Simulation summary

aqueous etch step in which OH⁻ breaks the Si-N bond of Si(OH)2-NH in silicon nitride modeled as the ring cluster Si(OH)2NH(SiH2NH)3, 3 added explicit waters, c(etchant) = 1 mol/L, along the associative path
functional: B3LYP-D4/C-PCM
remark: this method missed its lab check; ωB97M-V's Si-N barriers are far below those from measured etch rates
G(top) − G(bottom) at 25 °C for the two points that set the ωB97M-V barrier: 84.2 kJ mol⁻¹

the aqueous cleavage of the Si-N bond of Si(NH2)2(OH)-NHSiH3 (a cluster model of silicon nitride) by acid hydrolysis with H3O⁺, 3 further explicit waters, etchant at 1 mol/L, associative path
functional: B3LYP-D4/C-PCM
remark: this method missed its lab check; probably overstates the barrier, as another protonated group would leave first; ωB97M-V's Si-N barriers are far below those from measured etch rates
G(top) − G(bottom) at 25 °C for the two points that set the ωB97M-V barrier: 64.2 kJ mol⁻¹

aqueous cleavage of the Ge-Si bond of Ge(OSiH3)(SiH3)2-SiH3 (a cluster model of SiGe under its native oxide) by F⁻, 3 added explicit waters, c(etchant) = 1 mol/L, along the associative path
functional: B3LYP-D4/C-PCM
remark: this method missed its lab check; ωB97M-V's barriers for Ge and SiGe are far above those from measured etch rates
G(top) − G(bottom) at 25 °C for the two points that set the ωB97M-V barrier: 158.2 kJ mol⁻¹

aqueous cleavage of the Si-Si bond of Si(OSiH3)3-SiH3 (a cluster model of silicon under its native oxide) by water, in neat water with 3 additional explicit waters, associative route
functional: B3LYP-D4/C-PCM
remark: this method missed its lab check
G(top) − G(bottom) at 25 °C for the two points that set the ωB97M-V barrier: 131.1 kJ mol⁻¹

the aqueous cleavage of the Si-N bond of Si(NH2)2-NH in the ring Si(NH2)2NH(SiH2NH)2 (a cluster model of silicon nitride) by HF, 3 further explicit waters, etchant at 1 mol/L, associative path
functional: B3LYP-D4/C-PCM
remark: this method missed its lab check; probably overstates the barrier, as another protonated group would leave first; ωB97M-V's Si-N barriers are far below those from measured etch rates
G(top) − G(bottom) at 25 °C for the two points that set the ωB97M-V barrier: 35.7 kJ mol⁻¹

aqueous cleavage of the Ti-N bond of Ti(OOH)(OH)2-NHTi(OH)3 (a cluster model of titanium nitride in peroxide) by F⁻, 3 added explicit waters, c(etchant) = 1 mol/L, via initial addition of the new group to the metal
functional: B3LYP-D4/C-PCM
remark: this method missed its lab check; the metal has fewer neighbors than in many solids, so may react far more easily than its film; the metal may hold too few waters; ωB97M-V's barriers on metals are below measured ones; forms with a further bridge, which can be much lower, were left out
G(top) − G(bottom) at 25 °C for the two points that set the ωB97M-V barrier: 24.3 kJ mol⁻¹

the aqueous cleavage of the Ge-O bond of GeF3-OGe(OH)3 (a cluster model of GeO2) by HF, 3 further explicit waters, etchant at 1 mol/L, associative path
functional: B3LYP-D4/C-PCM
remark: this method missed its lab check
G(top) − G(bottom) at 25 °C for the two points that set the ωB97M-V barrier: 29.4 kJ mol⁻¹

Si–O bond cleavage in Si(OH)3-OSiH3 (a cluster model of SiO2) by H2O2 in aqueous solution with the reagent's O–O bond left intact, 3 added explicit waters, c(etchant) = 1 mol/L, along the associative path
functional: B3LYP-D4/C-PCM
remark: this method missed its lab check
G(top) − G(bottom) at 25 °C for the two points that set the ωB97M-V barrier: 98.4 kJ mol⁻¹